When Zn5S2Se2Te in Imm2 is calculated with GGA-PBEsol (remark: without LO-TO splitting), the top zone-centre optical mode is 305 cm-1.
We ran r²SCAN on Ga7As5Sb2 in I-4m2 (remark: without LO-TO splitting) and found that its top zone-centre optical mode is 269 cm-1.